First-principles data

r2SCAN+D3(BJ) run on orthorhombic C5H3I2N in Fmm2, #42, -0.75% strain applied along the [100] axis finished: electron band mass = 0.87 m0
HSE12 run on CH3Cl in Cmc21 finished: electron band mass = 0.80 m0
DFT (PBEsol) run on monoclinic Rh2BiAsS2 in P21, #4 finished: electron band mass = 0.61 m0
rVV10 run on triclinic C9H8ClNO3 in P-1, #2, at a pressure of 6 GPa (remark: doubtful: the cell isn't fully relaxed) finished: electron band mass = 2.04 m0
r2SCAN+rVV10 run on trigonal AlSnSb (aluminum tin antimonide) in P-3m1, #164 finished: electron band mass = 0.18 m0
r2SCAN meta-GGA run on orthorhombic In2Y2B3N7 in Imm2, #44 finished: electron band mass = 0.36 m0
optPBE-vdW run on triclinic C11H20N2O3 in P1, #1 (remark: doubtful) finished: electron band mass = 6.39 m0
DFT (PBEsol) run on Sc2S2Se in Immm, +3% shear strain between [001] and [100] finished: electron band mass = 0.42 m0
SCAN run on rhombohedral NaLaIn2I6 (sodium lanthanum indium iodide) in R3, #146, uniaxially strained by -4.5% along [0001], zero transverse strain (remark: doubtful) finished: electron band mass = 5.82 m0
r2SCAN meta-GGA run on trigonal HfZrPtS6 (hafnium zirconium platinum sulfide) in P3m1, #156 finished: electron band mass = 0.64 m0
HSE12s+SOC run on monoclinic fergusonite lutetium niobate, +1% strain applied along the [010] axis (remark: doubtful) finished: electron band mass = 1.41 m0
DFT (PBEsol) run on Be2Si2BiAs3 in C2 finished: electron band mass = 0.28 m0
HSE06+D3(BJ) run on C14H8O2 in P21/c (remark: doubtful) finished: electron band mass = 2.57 m0
optB88-vdW run on rhombohedral TlGaF6 (thallium gallium fluoride) in R-3, #148, (0001)-plane biaxial strain: -1.5% finished: electron band mass = 0.63 m0
HISS run on C10H18Br2N4S2Sn in P-1 (remark: doubtful: the cell's symmetry or starting geometry may have kept it from a lower structure) finished: electron band mass = 2.59 m0
GLLB-SC run on tetragonal ZnHfN2 (zinc hafnium nitride) in I41/amd, #141 finished: electron band mass = 0.24 m0
BEEF-vdW run on N in C2/c, at 6 GPa finished: electron band mass = 1.63 m0
rVV10 run on C10H4Cl2N2S in P-1, at 6 GPa (remark: doubtful) finished: electron band mass = 1.21 m0
HSE06 hybrid DFT run on MgPb2ZnTe4 in I-4 finished: electron band mass = 0.43 m0
DFT-LDA run on LaScAl2O6 in P4/mmm finished: electron band mass = 0.64 m0
DFT (PBEsol) run on triclinic Cd3GeO4 in P1, #1 finished: electron band mass = 0.31 m0
MS2 run on rhombohedral Hf3Si3N8 in R3, #146, (0001)-plane biaxial strain: +3% (remark: doubtful) finished: electron band mass = 0.85 m0
r2SCAN meta-GGA run on monoclinic KLaRu2O6 (potassium lanthanum ruthenium oxide) in C2/m, #12 finished: electron band mass = 1.62 m0
r2SCAN meta-GGA run on trigonal WMoO6 (tungsten molybdenum oxide) in P3m1, #156, P3m1 ordering, 67% unlike pairs finished: electron band mass = 0.93 m0
rVV10 run on monoclinic C25H23NO in C2, #5 (remark: doubtful) finished: electron band mass = 1.91 m0
DFT (PBEsol) run on tetragonal BaSrCa2Bi2O in I4mm, #107 finished: electron band mass = 0.13 m0
rVV10 run on orthorhombic C16H8O3 in P212121, #19 finished: electron band mass = 2.12 m0
PBEsol+D3(BJ) run on triclinic C3H6N10O3 in P1, #1 (remark: doubtful) finished: electron band mass = 6.30 m0
r2SCAN+D3(BJ) run on C8H14O4 in P1, +0.5% biaxial strain in the (010) plane (remark: doubtful) finished: electron band mass = 6.52 m0
rev-vdW-DF2 run on monoclinic TlSeS in P21/c, #14, at a pressure of 1.5 GPa finished: electron band mass = 0.63 m0
rev-vdW-DF2 run on Ga2STe2 in C2/m, +3.6% shear strain between [001] and [010] finished: electron band mass = 0.28 m0
r2SCAN meta-GGA run on tetragonal K2GeBr6 in I4/m, #87 finished: electron band mass = 0.49 m0